DFT results

Within r2SCAN meta-GGA, O diffusing along the Σ7 (321) grain boundary with symmetric tilt about [-111] in face-centred cubic Au (remark: this method missed its lab check) is found to have a segregation energy from its most stable site in bulk Au (negative if bound) of -0.38 eV.